Simulation summary

formula & symmetry & theory & magnetic anisotropy field calculated with the r2SCAN functional [T] & magnetic hardness parameter κ (r2SCAN) & r2SCAN upper bound on the energy product [kJ/m³] & magnetisation μ_0M computed with the r²SCAN functional [T] \\
\hline
Mn$_{4}$Sb$_{3}$Sn & P$\bar{6}$m2 & r²SCAN & 1.2 & 0.80 & 192 & 0.98 \\